Calculated properties

CaNb2O6 (space group C2/m)
functional: DFT (PBEsol)
elastic-constant Debye temperature T_D: 470.4 K

VSn3Se8 (space group P-3m1), -2.25% equibiaxial strain in (0001)
functional: rev-vdW-DF2
average volume per atom: 24.2 Å³ per atom

C8H12 (space group C2/c), pressurized to 6 GPa
functional: r2SCAN+D3(BJ)
maximum first-shell bond length around carbon: 1.522 angstrom
volume change: -22.14 %

Cs2YScSe4 (space group P-3m1)
functional: SevenNet-l3i5 (machine-learned potential)
lowest zone-center optical phonon frequency (negative if imaginary): 31.26 cm-1

Zr3Ir2Cu (space group Cmmm), ε = -4.5% along [001], all other strain components zero
functional: DFT (r2SCAN)
remark: doubtful
elastic strain energy: 30.21 meV/atom

Ag2Al2S3Te (space group C2), +1.6% uniaxial strain along [001]
functional: DFT (r2SCAN)
elastic strain energy: 0.712 meV/atom
longitudinal stress in uniaxial tension (+) or compression (−): 0.629 GPa

RuAg7 (space group I4/mmm)
functional: DFT-LDA
remark: doubtful: it includes the strain energy of another functional's geometry
E_form: 0.29 eV per atom

Mn2V3GaS8 (space group R-3m)
functional: MACE-MPA-0 (machine-learned potential)
remark: not the ground state
lowest zone-center optical phonon frequency (negative if imaginary): -57.13 cm-1

Cs2SnPbSe6 (space group P1), +2% equibiaxial strain in (001)
functional: DFT (r2SCAN)
directional harmonic mean hole mass ⟨1/m_h*⟩⁻¹: 1.953 m₀

B1 ZrN, strained +2.25% in shear between [001] and [110]
functional: DFT (PBEsol)
density of states N(E) averaged over approximately E_F ± 0.2 eV: 0.323 states/eV per atom
mean Fermi velocity ⟨v_F⟩: 10.28 10⁵ m/s
elastic strain energy: 1.901 meV/atom
shear stress: 2.468 GPa

MoSeTe (space group Pm)
functional: DFT-LDA
computed electronic band gap: 0.00 eV

WNb3S7Te (space group Pm)
functional: r2SCAN+rVV10
density of states N(E) averaged over approximately E_F ± 0.4 eV: 0.539 states/eV per atom

Ba4Sb2S (space group I4/mmm)
functional: DFT (PBEsol)
m_e*: 0.26 m₀

Ra2LaOsO6 (space group Fm-3m)
functional: DFT (PBEsol)
reflectance R at λ = 589 nm: 19.77 %
refractive index at 589 nm: 2.600
extinction coefficient k at 589 nm: 0.047
refractive index at 193 nm: 2.866
extinction coefficient k at 193 nm: 1.538

RbYbSe2 (space group P63/mmc)
functional: ωB97X
remark: 4f levels left out
computed direct band gap: 7.728 eV

Ti5Si (space group Cmmm)
functional: RPA@r2SCAN
E_form: -0.25 eV per atom